Simulation summary

r2SCAN run on α-quartz SiO2 (P3221), Ga on Si's site next to interstitial H, charge 0 finished: q_Bader(Si) averaged over 2 atoms 3.9 Å from the defect center = 3.26 e
r2SCAN on r2SCAN+rVV10 geometries run on CoSi2(111) (bare, Si-Co-Si termination), Si atom (bonded to 2 H and 2 N) of intact adsorbed SiH2(NHtBu)2, coverage 0.91 per nm² (remark: at best metastable, as a reacted form is lower) finished: Si Bader charge (ground state) = 2.81 e, Bader charge on core-ionised Si, counting the hole's positive charge = 2.22 e, extra electrons in the adsorbate's Bader volumes with the core hole relative to the ground state (overestimate of charge transfer) = 0.43
r2SCAN on r2SCAN+rVV10 geometries run on clean Si(100)-p(2×2) with buckled dimers, surface Si atom (bonded to H and 3 Si; 0.3 Å below the adsorbate-free surface's top heavy atom) beside reacted HI (split into I (on Si) and H (on Si)), coverage 0.85 per nm² (remark: other products may be lower) finished: Si Bader charge (ground state) = 0.77 e, Bader charge on core-ionised Si, counting the hole's positive charge = -0.68 e
r2SCAN on r2SCAN+rVV10 geometries run on clean (010) face of orthorhombic NiSi (Pnma, shortest axis b), Si atom (in H7NSi3; bonded to 3 H and N) of reacted trisilylamine (split into H7NSi3 (on Ni and Si), H (on Si) and H (on Ni)), coverage 0.89 per nm² (remark: the thin slab distorts; the surface is metastable, as it has a lower form; other products may be lower) finished: Si Bader charge (ground state) = 2.70 e, Bader charge on core-ionised Si, counting the hole's positive charge = 1.85 e, extra electrons in the adsorbate's Bader volumes with the core hole relative to the ground state (overestimate of charge transfer) = 0.65